PET-OMat-S (machine-learned potential) predicts that the (11-20) surface of HfTaN2 (P-6m2) (9.1 Å film) has a surface energy σ of 2.1 J/m^2.
PET-MAD-S 1.6 (machine-learned potential) gives the monoclinic GeO$_{2}$(001) surface (No. 12) (19.2 Å thick film) a surface energy σ of 0.5 J/m^2.
PBE gives the trigonal In$_{3}$PAs$_{2}$(11-20) surface (No. 156) (8.5 Å thick film) (remark: doubtful: it includes the strain energy of another functional's geometry) a surface energy σ of 0.5 J/m^2.
MACE-MPA-0 (machine-learned potential) gives the Heusler CrFe$_{2}$Al(110) surface (4.0 Å thick film) a surface energy σ of 2.1 J/m^2.
PBEsol gives the tetragonal TiNbRu$_{2}$(110) surface (No. 123) (8.6 Å thick film) a surface energy σ of 2.5 J/m^2.
rigid-ion Morse (force field) predicts that the orthorhombic SnGeO$_{4}$(010) surface (No. 65) (9.8 Å thick film) has a surface energy σ of 1.9 J/m^2.
PBE predicts that the rhombohedral CdZn$_{4}$Se$_{5}$(11-20) surface (No. 160) (6.2 Å thick film) has a surface energy σ of 0.3 J/m^2.
Experiment gives TiO2 (rutile, P42/mnm) a mean surface energy of 2.2 J/m² (anhydrous surface). r2SCAN gives the baddeleyite-type TiO$_{2}$(001) surface (No. 14) (9.9 Å thick film) (remark: doubtful: it includes the strain energy of another functional's geometry) a surface energy σ of 1.0 J/m^2.
PBEsol predicts that the rhombohedral PtCoO$_{2}$(11-20) surface (No. 166) (7.0 Å thick film) has a surface energy σ of 1.7 J/m^2.
SevenNet-l3i5 (machine-learned potential) gives the tetragonal WP(110) surface (No. 109) (4.5 Å thick film) a surface energy σ of 1.3 J/m^2.
PBEsol gives the rhombohedral TiTaCN(11-20) surface (No. 160) (4.6 Å thick film) a surface energy σ of 3.4 J/m^2.
PBEsol predicts that the chalcopyrite MgSiN$_{2}$(110) surface (8.2 Å thick film) has a surface energy σ of 2.2 J/m^2.
MACE-MPA-0 (machine-learned potential) gives the Cu3Au-type Ni$_{3}$Mn(111) surface (4.0 Å thick film) a surface energy σ of 1.7 J/m^2.
Experimentally, Au (Fm-3m) has a mean surface energy of 1.41 J/m² (near melting point). EAM (force field) gives the Au(110) surface (17.2 Å thick film) a surface energy σ of 0.7 J/m^2.
PET-OMAD-S (machine-learned potential) gives the rhombohedral ScInN$_{2}$(11-20) surface (No. 166) (4.9 Å thick film) a surface energy σ of 2.3 J/m^2.
PET-OMat-S (machine-learned potential) predicts that the cubic CdH$_{2}$(111) surface (No. 225) (11.7 Å thick film) (remark: doubtful: the cells may differ in a second way, such as a distortion that only some of them made, so their differences needn't come from the stated change) has a surface energy σ of -0.2 J/m^2.
PBE gives the Heusler VCo$_{2}$Sn(110) surface (4.3 Å thick film) a surface energy σ of 1.3 J/m^2.
PBEsol gives the cubic NiS(001) surface (No. 225) (14.0 Å thick film) a surface energy σ of 0.3 J/m^2.
PET-OMAD-S (machine-learned potential) gives the rhombohedral PdAu(11-20) surface (No. 166) (9.8 Å thick film) a surface energy σ of 1.6 J/m^2.
PBEsol gives the rutile OsO$_{2}$(001) surface (6.4 Å thick film) a surface energy σ of 2.3 J/m^2.
PBEsol gives the (110) surface of CoTi (Pm-3m) (8.3 Å film) a surface energy σ of 2.0 J/m^2.
r2SCAN predicts that the rhombohedral PbSnSSe(11-20) surface (No. 160) (8.5 Å thick film) (remark: doubtful: it includes the strain energy of another functional's geometry) has a surface energy σ of 0.2 J/m^2.
MACE-MPA-0 (machine-learned potential) gives the orthorhombic ZrMoIr$_{2}$Si$_{2}$(010) surface (No. 26) (21.7 Å thick film) a surface energy σ of 2.4 J/m^2.
PBEsol gives the rhombohedral SnGeSeTe(010) surface (No. 160) (6.3 Å thick film) a surface energy σ of 0.4 J/m^2.